DFT results

Q: What does r2SCAN+U give for monoclinic Y₇Ni₄ScF₃₂ (space group Cm)?
A: The K0 is 81 GPa.

Task: estimate the r2SCAN result for rhombohedral GdScO₂ (space group R3̄m).
Answer: K0 150 GPa

Task: estimate the r2SCAN result for triclinic PdAl₇Ru₈O₃₂ (space group P1̄).
Answer: K0 235 GPa

Q: What does r2SCAN+rVV10 give for monoclinic BiP₅ (space group P2₁/m)?
A: The K0 is 52 GPa.

Q: What does r2SCAN+rVV10 give for CuHgInTe3 (space group Cc)?
A: The K0 is 48 GPa.

Q: What does r2SCAN give for orthorhombic TaCo₆Al₅ (space group Cmmm)?
A: The K0 is 184 GPa.

Q: What does r2SCAN+U give for monoclinic Li₄Mn₃Ti₅O₁₆ (space group Pm)?
A: The K0 is 123 GPa.

Task: estimate the r2SCAN result for hexagonal V₄InGaC₂ (space group P6̄m2).
Answer: K0 177 GPa

Task: estimate the r2SCAN+rVV10 result for rhombohedral AgBi₃ (space group R3̄m).
Answer: K0 61 GPa

Task: estimate the r2SCAN result for tetragonal Ti₃PdAl₄ (space group P4/mmm).
Answer: K0 130 GPa

Task: estimate the r2SCAN+rVV10 result for AgBiTe (space group C2/m).
Answer: K0 34 GPa

Q: What does r2SCAN give for trigonal Li₅Bi (space group P3̄m1)?
A: The K0 is 23 GPa.

Q: What does r2SCAN give for Sr2Ni9Ga (space group Cmmm)?
A: The K0 is 123 GPa.

Measurements on LaB6 (Pm-3m) find a bulk modulus of 164 GPa (CaB6 type).
Task: estimate the r2SCAN result for cubic LaB₆ (space group Pm3̄m).
Answer: K0 180 GPa

Task: estimate the r2SCAN+rVV10 result for tetragonal ordered Mg₀.₅Hg₀.₅Te (space group P4̄m2).
Answer: K0 41 GPa

Task: estimate the r2SCAN result for rhombohedral MnSi₁₅N₃₂ (space group R3̄).
Answer: K0 346 GPa

In experiments on As2Se3 (amorphous), the bulk modulus is 14.038 GPa (298 K, isothermal, ultrasonic interferometry).
Task: estimate the r2SCAN+rVV10 result for monoclinic As2Se3 (space group P21/c).
Answer: K0 21 GPa

Q: What does r2SCAN+rVV10 give for K3NaSe2 (space group P21/m)?
A: The K0 is 22 GPa.

Task: estimate the r2SCAN result for orthorhombic LaRuSn₂ (space group Cmcm).
Answer: K0 92 GPa

Task: estimate the r2SCAN+rVV10 result for monoclinic BaGaN (space group C2/m).
Answer: K0 50 GPa

Q: What does r2SCAN+rVV10 give for tetragonal In₄AsSe₃ (space group I4/mmm)?
A: The K0 is 66 GPa.

Q: What does r2SCAN+rVV10 give for rhombohedral LaGaTe₂ (space group R3̄m)?
A: The K0 is 32 GPa.

Task: estimate the r2SCAN+rVV10 result for orthorhombic Cd(NO₃)(OH)·H₂O (space group Pbca).
Answer: K0 19 GPa

Q: What does r2SCAN give for tetragonal HfSeI (space group P4₂/mmc)?
A: The K0 is 43 GPa.

Q: What does r2SCAN give for orthorhombic Ca₂Pd₂Ge (space group Fdd2)?
A: The K0 is 66 GPa.

Task: estimate the r2SCAN result for L11 PdPt.
Answer: K0 210 GPa

Task: estimate the r2SCAN+U result for thortveitite (Sc2Si2O7) (space group C2/m).
Answer: K0 173 GPa

Task: estimate the PBEsol result for HfRh3B (space group Pm-3m).
Answer: K0 247 GPa

Q: What does r2SCAN give for Mn6Co5Ga (space group Cmmm)?
A: The K0 is 152 GPa.

Q: What does r2SCAN give for rhombohedral Pd₂AgAu (space group R3m)?
A: The K0 is 155 GPa.

Q: What does r2SCAN give for triclinic FeTe₈S₇O₃₂ (space group P1)?
A: The K0 is 24 GPa.

Q: What does r2SCAN give for Rh4SiAs3 (space group Pm)?
A: The K0 is 181 GPa.